Simulation summary

r²SCAN + spin-orbit coupling predicts that p-type transport in cubic B6 Sr1 (space group Pm-3m) (remark: The undoped crystal's own electrons and holes change the coefficient by 10 μV/K or more up to 10¹⁹ per cm³ at 300 K, up to 10²⁰ at 600 K and up to 10²⁰ at 900 K, and the second set's often at heavier doping and lower temperature too. Those values hang on the gap, and on giving electrons and holes the same relaxation time. r2SCAN usually makes a gap too narrow. HSE06 gives these bands a gap of 0.41 eV) has a Seebeck coefficient at 600 K (doping 1e+18 per cm³) of 13 μV/K, a Seebeck coefficient at 600 K (doping 1e+19 per cm³) of 37 μV/K, a Seebeck coefficient at 600 K (doping 1e+20 per cm³) of 148 μV/K and a Seebeck coefficient at 600 K (doping 1e+21 per cm³) of 74 μV/K.